Calculated properties

formula & case & functional & kinetic energy of the NH3 along the normal (at 20.8 fs) [eV] & kinetic energy of the NH3 along the normal (at 44.8 fs) [eV] & kinetic energy of the NH3 along the normal (at 74.8 fs) [eV] & kinetic energy of the NH3 along the normal (at 113.8 fs) [eV] \\
\hline
aminated monoclinic HfO2(001), with 3.8 bridging NH2 and 3.8 bridging OH per nm², then modified (added HF: 5.7 per nm²) & recoil ejection of NH3 from the surface, E_recoil = 0.6074 eV applied to NH₃ as a whole along the outward surface normal, no covalent bond to the surface, N 0.73 Å below the topmost atom, 1.06 nm² surface cell, 0 K, one trajectory & r²SCAN molecular dynamics & 0.47 & 0.30 & 0.19 & 0.12 \\